First-principles data

Crystal & Space group & Case & Functional & Remark & Result \\
\hline
monoclinic HfO$_2$ & P2$_1$/c, no. 14 & interstitial H adjacent to a substitutional Ta impurity at the Hf site ($\mathrm{H_{i}}$–$\mathrm{Ta_{Hf}}$), spin magnetic moments of 0 and 1 μB in charge states +2 and +1, respectively, metastable in charge state +1 & DD-r²SCAN & one charge is never the lowest (negative U); the pair isn't bound at some charges; such barriers missed their lab check, and real ones can be far lower & E$_b$ (Marcus), electron capture, q = +2 0.21 eV \\
α-quartz SiO2 & P3221 & P on Si's site next to a vacancy of Si, net spin 0 μB at charge -1 and 1 μB at charge -2 & r2SCAN & a lower electronic state was found; one charge is never the lowest (negative U); other motions may carry the capture; one vibration describes it poorly; from an extrapolated curve; such barriers missed their lab check, and real ones can be far lower & activation barrier for capture of a hole at charge -2, Marcus model 0.04 eV \\
zinc blende GaAs & F$\bar{4}$3m, no. 216 & As-site vacancy adjacent to a substitutional Zn impurity at the Ga site (VAs–ZnGa), net spin moment: 0 μB for charge +2, 1 μB for charge +1 & DD-r²SCAN & one charge is never the lowest (negative U); other motions may carry the capture; such barriers missed their lab check, and real ones can be far lower & E$_b$ (Marcus), electron capture, q = +2 0.10 eV \\
4H-SiC & P63mc & interstitial C next to interstitial O, net spin 1 μB at charge -1 and 0 μB at charge -2 & HISS & the carrier moves to other atoms on the way, and a lower barrier may exist; such barriers missed their lab check, and real ones can be far lower & activation barrier for capture of a hole at charge -2, Marcus model 2.09 eV \\
β-Ga2O3 & C2/m & Se on O's site, on the O site with 3 Ga neighbours at a mean 1.91 Å, net spin 1 μB at charge +1 and 0 μB at charge 0 & HSE06 & one charge is never the lowest (negative U); the host also self-traps holes; such barriers missed their lab check, and real ones can be far lower & activation barrier for capture of a hole at charge 0, Marcus model 0.04 eV \\
Si-I & - & native Si interstitial adjacent to a substitutional Sb impurity ($\mathrm{Si_{i}}$–$\mathrm{Sb_{Si}}$), m = 0 μB (q = +1) and 1 μB (q = 0), metastable geometry for q = +1 and 0 & HSE06 & such barriers missed their lab check, and real ones can be far lower & E$_b$ (Marcus), electron capture, q = +1 0.10 eV \\
wurtzite GaN & P63mc & Be on Ga's site next to a vacancy of Ga, net spin 3 μB at charge -1 and 2 μB at charge -2, in a metastable form at charge -2 & HSE06 & the spin is unsure; such barriers missed their lab check, and real ones can be far lower & activation barrier for capture of a hole at charge -2, Marcus model 0.76 eV \\
theta-Al2O3 & C2/m & interstitial H, net spin 1 μB at charge 0 and 0 μB at charge -1 & r2SCAN & one charge is never the lowest (negative U); such barriers missed their lab check, and real ones can be far lower & E$_b$ (Marcus), electron capture, q = 0 0.06 eV; activation barrier for capture of a hole at charge -1, Marcus model 0.00 eV \\
bixbyite In$_2$O$_3$ & Ia$\bar{3}$, no. 206 & O-site vacancy adjacent to a substitutional Sn impurity at the In site (VO–SnIn), In site in a shell of 6 O, mean radius 2.19 Å, charge states +2 and +1 with net moments of 1 μB and 0 μB respectively & DD-r²SCAN & one charge is never the lowest (negative U); the pair isn't bound at some charges; the host also self-traps holes; from an extrapolated curve; such barriers missed their lab check, and real ones can be far lower & activation barrier for capture of a hole at charge +1, Marcus model 0.99 eV \\
HfZrO4 & Pc & Fe on Hf's site, net spin 6 μB at charge 0 and 5 μB at charge -1 & DD-r²SCAN & the same atoms are lower as another defect; the spin is unsure; the carrier changes its orbital on the way; the host also self-traps holes; such barriers missed their lab check, and real ones can be far lower & activation barrier for capture of a hole at charge -1, Marcus model 0.00 eV \\
wurtzite AlN & - & antisite Al on the N sublattice (AlN), net spin moment: 2 μB for charge 0, 1 μB for charge -1 & HISS & such barriers missed their lab check, and real ones can be far lower & E$_b$ (Marcus), electron capture, q = 0 0.60 eV \\